Computed values

When a free-standing (111) slab of polar orthorhombic (Pca21) ZrO2 with 6 cation layers (Ps ∥ c, OH⁻-covered positive face and H⁺-covered negative face (1 each), 2 Al on Zr and 1 V_O per 46 Å² cell, dopants in the surface cation layer under the OH⁻) is calculated with r2SCAN+rVV10 (remark: not checked against measurements; includes a lasting rearrangement of the host), the E_sol (α-Al2O3 and m-ZrO2 references) is 0.542 eV per Al.